According to r2SCAN+rVV10//rev-vdW-DF2, the reaction Al(C2H5)2(hfac)* → Al(C2H5)(hfac)* + C2H5* on Al/Cu-terminated η2-CuAl(001) (axes b < c < a) (hfac: hexafluoroacetylacetonate) (remark: this method puts whole depositions too far uphill) has a Δ_rE for separately adsorbed species of -0.69 eV.
At the rev-vdW-DF2 level, the bond scission of adsorbed NH₂NH that gives NHNH* and H* on rhodium (100) (remark: not checked against measurements) shows a Δ_rE for separately adsorbed species of -0.76 eV.
According to rev-vdW-DF2 on r2SCAN+rVV10 geometries, the reaction Si-C + CH3OH → Si-OCH3 + H-C of one molecule with one Si-C bond in non-crystalline SiC hydrogenated to 42 at.% H (cell formula Si₄₀C₄₄H₆₀) (a single bond of length 1.88 Å selected for low TS energy, target Si bound to 4 C, departing C bound to 4 Si at 85°, 119° and 137° from the bond) (remark: the same calculation in r2SCAN+rVV10 missed its lab check on reaction energies; the glass is a bond-switching model; other bonds change too; the attacked bond doesn't fully break) has a Δ_rE relative to the infinitely separated molecule and glass, negative if exoergic of 0.97 eV.
According to r2SCAN+rVV10//rev-vdW-DF2, the reaction Co(tmeda)Cl2* → Co(CH3N(CH2)CH2CH2N(CH3)CH3)Cl2* + H* on Co/Si-terminated CoSi2(110) (tmeda: tetramethylethylenediamine) (remark: this method puts whole depositions too far uphill) has a Δ_rE for separately adsorbed species of -0.65 eV.
According to RPBE//rev-vdW-DF2, Ti(CH₃)Cl₂* decomposition to Ti(CH₃)Cl* + Cl* on the Si termination of C49-TiSi₂(021) in the a < c < b cell setting (remark: this method puts whole depositions too far uphill; the surface itself rearranges) has a Δ_rE for separately adsorbed species of -0.48 eV.
At the rev-vdW-DF2 on r2SCAN+rVV10 geometries level, the reaction Si-N + HBr → Si-Br + H-N of one molecule with one Si-N bond in Hf₂Si₂O₅N₂ glass (at one 1.75 Å bond picked for a low transition state and as typical, with the attacked Si bonded to 2 O and 2 N, and the leaving N to 3 Si at angles of 110° and 120° to the bond) (remark: the same calculation in r2SCAN+rVV10 missed its lab check on reaction energies; a learned potential made the glass; other bonds change too; the search is unsure in glasses with a metal; the attacked bond doesn't fully break) shows a Δ_rE relative to the infinitely separated molecule and glass, negative if exoergic of 1.01 eV.
At the ωB97M-V//r2SCAN+rVV10 level, the reaction O-H* + O-SiH2Cl* → (O)2SiH2* + HCl (later ligand exchange; following O-H* + SiH2Cl2 → O-SiH2Cl* + HCl; the grafted Si is bonded to one O of the surface) on hydroxylated (0001) surface of α-Al₂O₃ with a bridging OH density of 15.3 nm⁻² (cell cross-section 1.37 nm² parallel to the surface) (remark: not checked against measurements) shows a reaction energy to separated products at the most favourable site found of 0.71 eV.
According to optB88-vdW//rev-vdW-DF2, Al(C₂H₅)F(ads) → AlF(ads) + C₂H₅(ads) on NiAl(100) with Al termination (remark: this method puts whole depositions too far uphill) has a Δ_rE for separately adsorbed species of -0.39 eV.
According to r2SCAN+rVV10//rev-vdW-DF2, the reaction CH3C(C)C(C)CH3* → CH3C(C)C(C)CH2* + H* on Al/Ru-terminated RuAl(110) (remark: not checked against measurements; the slab's lower magnetic state isn't used) has a Δ_rE for separately adsorbed species of 0.01 eV.
At the rev-vdW-DF2 level, the bond scission of adsorbed CH₃C(CH₂)O that gives CH₃C(CH)O* and H* on platinum (111) (remark: not checked against measurements) shows a Δ_rE for separately adsorbed species of -0.17 eV.
According to optB88-vdW//rev-vdW-DF2, HCO* → CH* + O* on the Si-terminated Mo₅Si₃(110) surface (remark: not checked against measurements) has a Δ_rE for separately adsorbed species of -1.47 eV.
At the RPBE//rev-vdW-DF2 level, the reaction CH3* → CH2* + H* on Si-terminated NbSi2(10-12) precovered with 11.7 Si per nm² (1.53 nm² cell) (remark: not checked against measurements; the layer has a lower arrangement that the search missed) shows a Δ_rE for separately adsorbed species of -0.07 eV.
According to optB88-vdW//rev-vdW-DF2, decomposition of SiH₄* to SiH₃* + H* on Co/Si-terminated CoSi(100) preloaded with 1.9 (EtCp)/nm² (1.56 nm² of surface per periodic cell) (remark: not checked against measurements; it may split as it lands) has a Δ_rE for separately adsorbed species of -0.20 eV.
According to HSE06-D3(BJ)//r2SCAN+rVV10, the etch step (*Ge)2(*GeI)GeI → the surface without it + GeI2(g) (GeI2 leaving, with its neighbour's I; once the site has reacted with 1 I2) on bare Ge(100), with buckled dimers (p(2×2)) (1.28 nm² cell) (remark: r2SCAN+rVV10 missed its lab check on desorption; for the first to leave a perfect terrace; its electronic state is in doubt) has a ΔE_r for forming the separated products of 4.66 eV.
At the rev-vdW-DF2 on r2SCAN+rVV10 geometries level, the reaction W-O + NH3 → W-NH2 + H-O of one molecule with one W-O bond in WO₃ glass (site-averaged over 3 representative bonds) (remark: the same calculation in r2SCAN+rVV10 missed its lab check on reaction energies; a learned potential made the glass; its cells are open ones, with large voids; the search is unsure in glasses with a metal; at some sites the attacked bond doesn't fully break) shows a Δ_rE relative to the infinitely separated molecule and glass, negative if exoergic of -0.04 eV.
According to r2SCAN on r2SCAN+rVV10 geometries, the reaction Si-N + HCl → Si-Cl + H-N of one molecule with one Si-N bond in hydrogenated amorphous SiCN with 21 atomic percent hydrogen (simulated as Si₄₆N₃₂C₂₆H₂₈) (at one 1.71 Å bond picked for a low transition state and as typical, with the attacked Si bonded to 1 H and 3 N, and the leaving N to 1 H and 2 Si at angles of 92° and 131° to the bond) (remark: the same calculation in r2SCAN+rVV10 missed its lab check on reaction energies; the glass is a bond-switching model; this glass's gap and easiest reactions may be those of defects; the attacked bond doesn't fully break) has a Δ_rE relative to the infinitely separated molecule and glass, negative if exoergic of -0.88 eV.
According to r2SCAN+rVV10, the reaction Et* + H* → C2H6 (ligand's removal by adsorbed hydrogen; following C2H6 → Et* + H*) on clean (110) surface of Ta (cell cross-section 1.23 nm² parallel to the surface) (remark: not checked against measurements) has a ΔE to the non-interacting products (reaction energy) of 1.80 eV, a reaction energy ΔE before by-product desorption, products adsorbed of 1.56 eV and a desorption energy of the gaseous product of 0.24 eV.
At the optB88-vdW//rev-vdW-DF2 level, the reaction Al(Me-amd)I* → AlI* + Me-amd* on Al-terminated Ni2Al3(10-11) (Me-amd: N,N'-dimethylacetamidinate) (remark: this method puts whole depositions too far uphill) shows a Δ_rE for separately adsorbed species of 0.11 eV.
At the r2SCAN+rVV10//rev-vdW-DF2 level, the reaction CH2C(CH2)NH* → CH2C(CH2)N* + H* on Hf/N-terminated HfN(100) (remark: not checked against measurements) shows a Δ_rE for separately adsorbed species of -0.06 eV.
At the rev-vdW-DF2 level, the reaction CHCCHCC* → CCCHCC* + H* on Al/Co-terminated CoAl(110) precovered with 5.5 AlCl per nm² (0.91 nm² cell) (remark: not checked against measurements; an adsorbed state may be short-lived) shows a Δ_rE for separately adsorbed species of -0.25 eV.
At the r2SCAN+rVV10 level, the ligand transfer O* + SOBr2 → O-SOBr* + Br*, which hands Br to a top Zn atom (originally bonded to 3 O) on bare wz-ZnO(10-10) (simulation cell with a 1.34 nm² cross-section parallel to the surface) (remark: not checked against measurements) shows an energy of reaction at the most stable site found, referenced to the separated reactants of -3.19 eV.
At the r2SCAN+rVV10//rev-vdW-DF2 level, the reaction H2* → 2 H* on Ru(10-15) precovered with 1.8 chd per nm² (1.69 nm² cell, chd: 1,3-cyclohexadiene) (remark: not checked against measurements; an adsorbed state may be short-lived; it may split as it lands) shows a Δ_rE for separately adsorbed species of -0.82 eV.
At the optB88-vdW//rev-vdW-DF2 level, CH₃OH* → CH₃O* + H* on acac-precovered Ir(111) (1.9 acac/nm²) (1.61 nm² cell, acac: acetylacetonate) (remark: not checked against measurements) shows a Δ_rE for separately adsorbed species of 0.12 eV.
According to rev-vdW-DF2, the cleavage of adsorbed SiH₄ to adsorbed SiH₃ plus adsorbed H on Ru/Si-terminated CsCl-type RuSi(110) precovered to 3.1 PF₃ per nm² (0.97 nm² of surface per periodic cell) (remark: not checked against measurements) has a Δ_rE for separately adsorbed species of -0.17 eV.